* rock-salt NaBr(110) slab, 12.6 Å thin film: DFT-PBEsol mean nearest-neighbour distance 2.895 Å, z$_{max}$ − z$_{min}$ of the slab's atomic positions 10.59 Å, shortest interatomic contact 2.844 Å
* Li2MnO2F (Cc), (010) surface, 4.4 Å film: DFT-PBEsol mean nearest-neighbour distance 1.858 Å, z$_{max}$ − z$_{min}$ of the slab's atomic positions 2.928 Å, shortest interatomic contact 1.729 Å
* PdTe$_2$(001) slab (Pa$\bar{3}$, cubic), 6.8 Å thin film: DFT-PBE mean nearest-neighbour distance 2.717 Å, z$_{max}$ − z$_{min}$ of the slab's atomic positions 5.176 Å, shortest interatomic contact 2.715 Å
* bcc Ta(111) slab, 12.5 Å thin film: DFT-PBE mean nearest-neighbour distance 2.751 Å, z$_{max}$ − z$_{min}$ of the slab's atomic positions 10.84 Å, shortest interatomic contact 2.609 Å
* TaN(10$\bar{1}$0) slab (P$\bar{6}$2m, hexagonal), 15.1 Å thin film: DFT-PBE mean nearest-neighbour distance 2.048 Å, z$_{max}$ − z$_{min}$ of the slab's atomic positions 13.57 Å, shortest interatomic contact 1.926 Å
* tetragonal WO$_3$(100) slab (P4/ncc, tetragonal), 5.3 Å thin film: DFT-PBEsol mean nearest-neighbour distance 1.771 Å, z$_{max}$ − z$_{min}$ of the slab's atomic positions 4.910 Å, shortest interatomic contact 1.713 Å
* rhombohedral perovskite AlBiO$_3$(11$\bar{2}$0) slab, 10.8 Å thin film: DFT-PBE mean nearest-neighbour distance 1.940 Å, z$_{max}$ − z$_{min}$ of the slab's atomic positions 10.26 Å, shortest interatomic contact 1.788 Å
* Sc2OSSe (P63mc), (11-20) facet, slab thickness = 7.1 Å: DFT-PBEsol mean nearest-neighbour distance 2.242 Å, z$_{max}$ − z$_{min}$ of the slab's atomic positions 6.523 Å, shortest interatomic contact 1.869 Å
* NaAs(100) slab (P2$_1$2$_1$2$_1$, orthorhombic), 8.9 Å thin film: DFT-PBEsol mean nearest-neighbour distance 2.687 Å, z$_{max}$ − z$_{min}$ of the slab's atomic positions 7.835 Å, shortest interatomic contact 2.342 Å
* VScSi$_4$(110) slab (F222, orthorhombic), 6.3 Å thin film: DFT-PBE mean nearest-neighbour distance 2.465 Å, z$_{max}$ − z$_{min}$ of the slab's atomic positions 5.367 Å, shortest interatomic contact 2.392 Å
* MnCoSn (P63/mmc), (11-20) surface, 6.4 Å film: DFT-PBEsol mean nearest-neighbour distance 2.537 Å, z$_{max}$ − z$_{min}$ of the slab's atomic positions 4.832 Å, shortest interatomic contact 2.436 Å
* Sr2HfZrO6 (I4/m), (100) surface, 11.6 Å film: DFT-PBE mean nearest-neighbour distance 2.132 Å, z$_{max}$ − z$_{min}$ of the slab's atomic positions 10.65 Å, shortest interatomic contact 1.935 Å
* TiZrGeSi$_3$(100) slab (C2, monoclinic), 6.5 Å thin film: DFT-PBEsol mean nearest-neighbour distance 2.551 Å, z$_{max}$ − z$_{min}$ of the slab's atomic positions 4.603 Å, shortest interatomic contact 2.483 Å
* HgPt$_3$(111) slab (Pm$\bar{3}$m, cubic), 9.2 Å thin film: DFT-r2SCAN mean nearest-neighbour distance 2.791 Å, z$_{max}$ − z$_{min}$ of the slab's atomic positions 7.723 Å, shortest interatomic contact 2.769 Å
* In5NAs4 (R3m), (11-20) surface, 8.5 Å film: DFT-PBE mean nearest-neighbour distance 2.502 Å, z$_{max}$ − z$_{min}$ of the slab's atomic positions 7.267 Å, shortest interatomic contact 2.109 Å
* ZnMg$_2$, (001)-oriented film, t$_{film}$ ≈ 10 Å, surface ∥ parent {0001}_hex, Ag replacing the outermost Mg: DFT-PBE mean nearest-neighbour distance 2.833 Å, height difference Δz between the highest and lowest atoms 7.141 Å, separation between a replacement atom and the closest atom in the rest of the thin film 2.806 Å